When an O atom (bonded to C; O-C 1.14 Å; one of 2 alike) of intact adsorbed dicobalt hexacarbonyl tert-butylacetylene on clean (111) surface of iridium (0.63 nm⁻² coverage) is calculated with r²SCAN+rVV10 (remark: partly dissociated, with a bond stretched by over 18%; at best metastable, as a reacted form is lower), the height relative to the topmost heavy atom of the surface before adsorption is 4.9 Å.
When Si on Zr's site next to Si on Zr's site in monoclinic ZrO2 [P21/c] (charge -1, spin 1/2, about C1 symmetry, nucleus: Si with 6 O at 1.78 to 1.87 Å, part of the defect, 3.31 Å from the atom with the most spin) is calculated with r²SCAN on HSE06 geometries (remark: this charge is never the stable one), the Voronoi atomic spin population ρ is 0.014 electrons.
We ran LAK on r²SCAN geometries on an O atom (bonded to 1 In, 1 Ga and 1 Zn; 2.85 Å from the defect) at an O vacancy holding one H (charge +1; as H on metal; the missing O was bonded to 2 In and 1 Ga; nearest metals In at 1.9 Å, In at 2.1 Å, Ga at 2.8 Å, Zn at 3.3 Å and Ga at 3.4 Å) in amorphous 1:3:2 indium-gallium-zinc oxide (remark: such values missed their lab check; a learned potential made the glass) and found that its C_Q (e²qQ/h) of ¹⁷O is 4.73 MHz.
When the nitrogen–oxygen complex (N<sub>O</sub>–O<sub>N</sub>) in sinoite (Si<sub>2</sub>N<sub>2</sub>O) (charge +1, spin 1/2, about C1 symmetry, nucleus: Si with 3 N at 1.66 to 1.70 Å and 1 O at 1.78 Å, 1.66 Å from the atom with the most spin) is calculated with r²SCAN on HSE06 geometries (remark: the isotropic part lacks core polarization), the ²⁹Si isotropic hyperfine coupling constant is 39.5 MHz and the ²⁹Si anisotropic HFCC A<sub>aniso</sub> (A∥ = A<sub>iso</sub> + 2A_aniso) is -1.36 MHz.